compound, symmetry, case, theory, remark, result
InAl3SbAs3, P1, -, vdW-DF-cx, doubtful: it includes the strain energy of another functional's geometry, formation energy per atom -0.3 eV/atom
Y2W, I4/mmm, at 2 GPa, HSE06, -, lowest zone-center optical phonon frequency (negative if imaginary) 104.8 cm-1
IrCo2, Fd-3m, -, LDA, -, V/N 11 Å^3/atom
Ti2Te3, R-3, -3% isotropic strain within the (10-10) plane, r2SCAN, -, V/N 24 Å^3/atom